| crystal | space group | case | functional | remark | work function change relative to the clean surface [eV] |
|---|---|---|---|---|---|
| cubic copper | Fm-3m, cubic | atomic Se_ads on the (111) face, unreconstructed vicinal (557) surface, close-packed A-type steps (square microfacet), terrace width 12.4 Å, one Se per 7.6 Å of step length, Se at a mid-terrace fcc hollow site, bound to 3 terrace Cu atoms | PBEsol | converged only to about 0.04 eV | 0.11 |
| cubic platinum | Fm-3m, cubic | Cu solute atom at the (111) surface, Cu substituting for a mid-terrace surface Pt atom on unreconstructed vicinal (332), close-packed B-type steps (triangular microfacet), terrace width 12.8 Å, one Cu per 8.3 Å of step | PBEsol | converged only to about 0.04 eV | -0.10 |
| hexagonal elemental ruthenium | P63/mmc, hexagonal | Cu solute atom at the (0001) surface, Cu substituting for a surface Ru atom at the foot of the close-packed A step (square microfacet), one per 8.1 Å of step, unreconstructed vicinal (01-19) surface, alternating A and B steps, mean terrace width 10.5 Å | PBEsol | converged only to about 0.04 eV | -0.03 |
| cubic molybdenum | Im-3m, cubic | Co solute atom at the (110) surface, stepped (5 4 -1) surface without reconstruction, 11.5 Å terraces, steps parallel to [1-11], one step-edge Mo replaced by Co every 8.1 Å along the step | PBEsol | converged only to about 0.04 eV | -0.01 |